Computed values

Sr2PdIrO6 in C2/m, (100) surface, ending in Sr over O | r²SCAN | mean in-plane tensile surface stress -0.3 N/m
Sr2MgGa7 in P-4m2, (1 0 0)-oriented surface, outermost layer SrGa4, subsurface SrMgGa3 | r²SCAN | work function 3.81 eV
fluorite CaF2, Ca-site La neighboring the F self-interstitial | PBE0 (remark: the host may rearrange around La_Ca–F_i(-1); the host may rearrange around La_Ca–F_i(-2)) | transition level ε(1−/2−) measured from the VBM 9.78 eV
Pb3SnTe4 in Pm-3m, vacancy-mediated Te self-diffusion, ion charge: -2, path: the easiest | r2SCAN+rVV10 on a learned potential's paths | migration barrier 1.08 eV
beta-Ga2O3 in C2/m, N on O's site next to interstitial Ga | r²SCAN (remark: N_O–Ga_i(+4) may not be converged) | transition level ε(4+/2+) measured from the VBM -0.27 eV
SrGa2O4 in P2_1/c, (1 0 0)-oriented surface, outermost layer half a layer of O, subsurface half a layer of Sr, half a layer of O and O | r²SCAN | energy of occupied surface states above the valence band maximum 1.13 eV | mean in-plane tensile surface stress -0.4 N/m
CuNbS3 in Pnma, Nb-on-Cu antisite defect | DD-RSH-CAM (remark: further charges may be stable) | transition level ε(3+/1+) measured from the VBM 0.53 eV | transition level ε(3+/1+) measured down from the CBM 0.49 eV | transition level ε(1+/0) measured from the VBM 0.75 eV | transition level ε(1+/0) measured down from the CBM 0.27 eV
anti-Ruddlesden-Popper Ca4Sb2O in I4/mmm, interstitial O | HSE (remark: further charges may be stable) | transition level ε(0/2−) measured from the VBM 0.88 eV | transition level ε(0/2−) measured down from the CBM 0.66 eV
MgCN2 in P6_3/mmc, Mg self-interstitial | r2SCAN with HSE06 band edges | unpaired-spin count for q = +2 0.00 | unpaired-spin count for q = +1 1 | unpaired-spin count for q = 0 0.00
ZnO in P63mc, Au migration by the interstitial mechanism, wurtzite, charge +1 | r²SCAN | 3D migration energy barrier Em 1.05 eV
VBi in Pmma | r2SCAN+rVV10 | layer thickness between outermost atomic planes 5.19 angstrom | interlayer d-spacing of the bulk 7.90 angstrom | shortest distance between atoms in adjacent layers 3.82 angstrom
NdRuAsO in P4/nmm, (101) surface, ending in As over RuO | r²SCAN | work function 4.22 eV